Mg2BeCd3Te6 (P3m1), -0.5% biaxial strain in the (0001) plane by DFT (PBEsol) => m_e* 0.11 mₑ
HfTiNi2Si2 (R3m), -0.5% biaxial strain in the (0001) plane by DFT (PBEsol) => m_e* 0.72 mₑ